[ωB97M-V//ωB97X-D3(BJ)] gas-phase Au⁻ loss from Au(PH₃)⁻ with PH₃ as the neutral fragment (remark: not checked against measurements): ΔE_diss(0 K) = 0.20 eV